DFT results

Compound; Space group; Case; Functional; Remark; Result
Ga3SbPAs; Pmm2; 1 + 1 superlattice; PET-OMat-S (machine-learned potential); -; "shear modulus (Hill average) 35.70 GPa; Young's modulus (Hill average) 88.57 GPa; highest zone-centre vibration of the computed cell 324.9 cm⁻¹"
NiCo2Fe; P3m1, #156; -; SevenNet-0 (machine-learned potential); -; "shear modulus (Hill average) 85.02 GPa; Young's modulus (Hill average) 221.8 GPa; elastic constant C11 277.5 GPa; elastic constant C12 141.4 GPa; elastic constant C13 100.8 GPa; elastic constant C33 485.5 GPa"
ordered Y3Al0.5Ga0.5C; Fm-3m, #225; superlattice, 1/1 stacking; SevenNet-l3i5 (machine-learned potential); -; "shear modulus (Hill average) 43.69 GPa; Young's modulus (Hill average) 111.1 GPa; Poisson's ratio (Hill average) 0.272; longitudinal speed of sound in a polycrystal 5.464 km/s; transverse speed of sound in a polycrystal 3.060 km/s; elastic Debye temperature 355.1 K"
Cu2NiCo; P2/c, #13; superlattice, 2/2 stacking; MACE-MPA-0 (machine-learned potential); -; "shear modulus (Hill average) 63.46 GPa; Young's modulus (Hill average) 168.3 GPa"
ordered Hg0.5Zn0.5Se0.5S0.5; R3m, #160; superlattice, 1/1 stacking; PBEsol+D3; doubtful; "shear modulus (Hill average) 15.05 GPa; Young's modulus (Hill average) 41.85 GPa; elastic constant C11 83.95 GPa; elastic constant C12 47.92 GPa; elastic constant C13 49.73 GPa; elastic constant C33 117.2 GPa"
ordered Hf0.5Zr0.5Ge0.5Si0.5O4; P2, #3; superlattice, 2/2 stacking; MACE-MPA-0 (machine-learned potential); -; "shear modulus (Hill average) 90.93 GPa; Young's modulus (Hill average) 239.4 GPa; Poisson's ratio (Hill average) 0.316; longitudinal speed of sound in a polycrystal 7.150 km/s; transverse speed of sound in a polycrystal 3.706 km/s; elastic Debye temperature 565.5 K"
Zn3LiNaTe4; P-43m, #215; superlattice, 1/1 stacking; PET-OMAD-S (machine-learned potential); -; "shear modulus (Hill average) 9.37 GPa; Young's modulus (Hill average) 25.85 GPa; elastic constant C11 49.36 GPa; elastic constant C12 28.87 GPa; elastic constant C44 8.83 GPa; highest zone-centre vibration of the computed cell 365.4 cm⁻¹"
SnZrSrBaO6; P4mm, #99; superlattice, 1/1 stacking; MACE-MPA-0+D3(BJ) (machine-learned potential); -; "shear modulus (Hill average) 84.72 GPa; Young's modulus (Hill average) 213.0 GPa; highest zone-centre vibration of the computed cell 735.8 cm⁻¹; Poisson's ratio (Hill average) 0.257; longitudinal speed of sound in a polycrystal 6.512 km/s; transverse speed of sound in a polycrystal 3.723 km/s"
SnCu2Mg; P63/mmc, #194; -; MACE-MPA-0 (machine-learned potential); -; "shear modulus (Hill average) 20.69 GPa; Young's modulus (Hill average) 56.56 GPa; elastic constant C11 102.3 GPa; elastic constant C12 68.37 GPa; elastic constant C13 34.97 GPa; elastic constant C33 155.5 GPa"
TaNbAsP; Pmm2; 1 + 1 superlattice; MACE-MPA-0 (machine-learned potential); -; "shear modulus (Hill average) 111.4 GPa; Young's modulus (Hill average) 282.5 GPa"
NiPdSiGe; Pm, #6; superlattice, 1/1 stacking; MACE-MPA-0 (machine-learned potential); -; "shear modulus (Hill average) 56.39 GPa; Young's modulus (Hill average) 148.8 GPa; highest zone-centre vibration of the computed cell 348.7 cm⁻¹"
HfScN2; P4/mmm; 1 + 1 superlattice; SevenNet-l3i5 (machine-learned potential); -; "shear modulus (Hill average) 131.6 GPa; Young's modulus (Hill average) 333.4 GPa; Poisson's ratio (Hill average) 0.267; longitudinal speed of sound in a polycrystal 6.752 km/s; transverse speed of sound in a polycrystal 3.808 km/s; elastic Debye temperature 558.6 K"